Computed values

r²SCAN on HSE06 geometries predicts that a Nb substitutional on Ga (Nb_{Ga}) in wurtzite gallium(III) nitride [#186] (charge 0, spin 1, about C3v symmetry, nucleus: N with 4 Ga at 1.94 to 1.95 Å, 4.44 Å from the atom with the most spin, mean of 6 alike) has a CQ(¹⁴N) of -0.11 MHz and a ∫(ρ↑ − ρ↓) dV over the atom's Voronoi cell of 0.003 electrons.
r²SCAN on HSE06 geometries gives a Be–B defect pair (Be_{B}–B_{N}) in hexagonal boron nitride (at the measured lattice, charge 0, spin 1/2, about Cs symmetry, nucleus: N with 3 B at 1.41 to 1.46 Å, 2.66 Å from the atom with the most spin, mean of 2 alike) (remark: the sign means little, as η is near 1) a CQ(¹⁴N) of -0.57 MHz.
r²SCAN on HSE06 geometries gives a S–N defect pair (S_{P}–N_{P}) in cubic gallium(III) phosphide (charge 0, spin 1/2, about Cs symmetry, nucleus: N with 4 Ga at 2.03 to 2.05 Å, part of the defect, 2.05 Å from the atom with the most spin) (remark: this charge is never the stable one) a CQ(¹⁴N) of -0.21 MHz and a ∫(ρ↑ − ρ↓) dV over the atom's Voronoi cell of 0.096 electrons.
r²SCAN on HSE06 geometries gives Pd on Al's site in wurtzite AlN [P63mc] (charge 0, spin 3/2, about C3v symmetry, nucleus: N with 4 Al at 1.89 to 1.91 Å, 3.07 Å from the atom with the most spin) a CQ(¹⁴N) of 0.09 MHz and a ∫(ρ↑ − ρ↓) dV over the atom's Voronoi cell of 0.026 electrons.